- H3PO4-aided breaking of the Si-F bond of Si(OH)3-F by H2O under aqueous conditions, 3 additional explicit water molecules, 1 M etchant, associative mechanism: ωB97M-V/SMD//B3LYP-D4 (remark: this method missed its lab check; in ωB97M-V/SMD it lies below a neighboring minimum, so is no barrier from that side) Gibbs energy of the second transition state relative to the separated reactants (H transfer, 25 °C) 55.2 kJ/mol
- substitutional Ru on the Al site at the Σ3 (112)[1-10] symmetric tilt grain boundary of CsCl-type RhAl, area per solute atom of 0.87 nm²: PBEsol (remark: not checked against measurements; a lower, rearranged form isn't counted) segregation energy from a substitutional site in bulk RhAl (negative if bound) (most stable site) -1.08 eV